## AuCsPS2Se [C2/m], 197Au Mössbauer parameters
r²SCAN+rVV10 results
Au quadrupole splitting: -5.68 mm/s
zz component of the Au electric-field-gradient tensor in its principal axis system: -53.4 ×10²¹ V/m²
asymmetry parameter of the electric field gradient at Au: 0.12

## Al4AuCu [P4/mmm], 197Au Mössbauer parameters
r²SCAN results
Au quadrupole splitting: -1.01 mm/s
zz component of the Au electric-field-gradient tensor in its principal axis system: -9.48 ×10²¹ V/m²
asymmetry parameter of the electric field gradient at Au: 0.00

## Ga3Ir2RhZr3 [P-62m], 193Ir Mössbauer parameters
r²SCAN results
Ir quadrupole splitting: 6.33 mm/s
zz component of the Ir electric-field-gradient tensor in its principal axis system: 41.1 ×10²¹ V/m²
asymmetry parameter of the electric field gradient at Ir: 0.00

## CoIr2Si [Cmcm], 193Ir Mössbauer parameters
r²SCAN results
Ir quadrupole splitting: -0.58 mm/s
zz component of the Ir electric-field-gradient tensor in its principal axis system: -3.74 ×10²¹ V/m²
asymmetry parameter of the electric field gradient at Ir: 0.18